{"formula": "(10-10) Sc3Ru2IrAl3 surface", "sg": "P-62m", "case": "slab thickness = 11.7 Å", "xc": "r²SCAN+SOC", "γ_surf [J/m²]": 1.70}
{"formula": "(110) Mg3ZnAl surface", "sg": "C2/m", "case": "slab thickness = 12.5 Å", "xc": "DFT-HSE06", "remark": "doubtful: it includes the strain energy of another functional's geometry", "γ_surf [J/m²]": 0.70}
{"formula": "(110) MoRh2Al surface", "sg": "P4/mmm", "case": "slab thickness = 9.9 Å", "xc": "vdW-DF-cx", "remark": "doubtful: it includes the strain energy of another functional's geometry", "γ_surf [J/m²]": 2.91}
{"formula": "(010) Sr2Ag2Ga surface", "sg": "C2/c", "case": "slab thickness = 12.1 Å", "xc": "DFT-PBEsol", "γ_surf [J/m²]": 0.72}